crystal; system; theory; remark; result
substrate-free ZrO2 film with a thickness of 8 cation layers, cut parallel to the (101) plane of the polar Pca21 crystal; polar axis along c, under +3% biaxial strain, clean surfaces; r²SCAN+rVV10; "not checked against measurements; it may have no barrier to the lower form; only metastable"; "average cation Bader charge in cation layer 7 (counted from the positive polar surface) 2.64 e; average cation Bader charge in cation layer 8 (counted from the positive polar surface) 2.59 e"
free-standing (011) slab of monoclinic (P21/c) Hf0.5Zr0.5O2 with 8 cation layers; alternating Hf and Zr planes, 2 H2O adsorbed per 38 Å² cell on each surface; r²SCAN+rVV10; "not checked against measurements; sensitive to the arrangement of H"; "avg. cation Bader charge, cation layer no. 7 from higher-vacuum-level surface 2.67 e; avg. cation Bader charge, cation layer no. 8 from higher-vacuum-level surface 2.67 e"